Simulation summary

At the DFT (PBE) level, ordered Pt₂Ge₀.₅Si₀.₅(010) (No. 12) (d_slab = 4.0 Å) shows a mean distance to the nearest neighbour of 2.419 Å, a distance between the film's outermost nuclei of 2.195 Å and a shortest distance between two atoms of 2.390 Å. At the DFT (PBE) level, the (100) surface of FeCl2 (P42/mnm) (8.9 Å film) (remark: not the ground state) shows a mean distance to the nearest neighbour of 2.416 Å, a distance between the film's outermost nuclei of 8.337 Å and a shortest distance between two atoms of 2.377 Å. According to DFT (PBE), ordered Hf₀.₅Ti₀.₅Si₂(010) (No. 38) (d_slab = 7.2 Å) has a mean distance to the nearest neighbour of 2.497 Å, a distance between the film's outermost nuclei of 6.034 Å and a shortest distance between two atoms of 2.370 Å. At the DFT (PBE) level, HfTi₂N₃(10-10) (No. 164) (d_slab = 10.7 Å) shows a mean distance to the nearest neighbour of 2.060 Å, a distance between the film's outermost nuclei of 9.484 Å and a shortest distance between two atoms of 1.961 Å. According to DFT (PBEsol), the (11-20) surface of VNbN2 (P-6m2) (5.7 Å film) has a mean distance to the nearest neighbour of 1.988 Å, a distance between the film's outermost nuclei of 4.248 Å and a shortest distance between two atoms of 1.895 Å. At the DFT (PBEsol) level, LiVO₂(11-20) (No. 166) (d_slab = 8.3 Å) shows a mean distance to the nearest neighbour of 1.929 Å, a distance between the film's outermost nuclei of 6.973 Å and a shortest distance between two atoms of 1.863 Å. At the DFT (PBEsol) level, beta-SnF₂(001) (d_slab = 8.2 Å) (remark: doubtful: the cells may differ in a second way, such as a distortion that only some of them made, so their differences needn't come from the stated change) shows a mean distance to the nearest neighbour of 2.086 Å, a distance between the film's outermost nuclei of 6.896 Å and a shortest distance between two atoms of 2.083 Å. At the DFT (PBE) level, a (110) film of CsI (about 10 Å thick, with Tl for the outermost Cs) shows a mean distance to the nearest neighbour of 3.758 Å, a height between the outermost atoms of 6.161 Å and a distance from a replaced site to the nearest atom of the rest of the film of 3.651 Å. At the DFT (PBE) level, fcc Co(001) (d_slab = 15.8 Å) shows a mean distance to the nearest neighbour of 2.466 Å, a distance between the film's outermost nuclei of 13.98 Å and a shortest distance between two atoms of 2.440 Å. According to DFT-LDA, B₂AsSb(11-20) (No. 160) (d_slab = 5.3 Å) has a mean distance to the nearest neighbour of 2.067 Å, a distance between the film's outermost nuclei of 4.108 Å and a shortest distance between two atoms of 1.997 Å. At the DFT (PBEsol) level, wurtzite GaAs(11-20) (d_slab = 10.0 Å) shows a mean distance to the nearest neighbour of 2.443 Å, a distance between the film's outermost nuclei of 8.436 Å and a shortest distance between two atoms of 2.414 Å. According to DFT (PBEsol), ordered Sb₂Se₁.₅Te₁.₅(010) (No. 12) (d_slab = 6.2 Å) has a mean distance to the nearest neighbour of 2.748 Å, a distance between the film's outermost nuclei of 4.442 Å and a shortest distance between two atoms of 2.587 Å.